orthorhombic Au2GaSn2 (Cmc21) by r²SCAN => V/N 24 Å3/atom
tetragonal LaCoZn6 (P4/mmm) by r²SCAN (remark: not the ground state) => V/N 18 Å3/atom
Ta2Nb2SiC2 (R3m), +2.4% biaxial strain in the (0001) plane by vdW-DF3-opt1 => DOS within ~0.2 eV of EF 0.521 states/eV per atom
SnGeIn2O5 (P3m1) by LDA (remark: doubtful: it includes the strain energy of another functional's geometry) => formation energy from the elements -1.4 eV atom⁻¹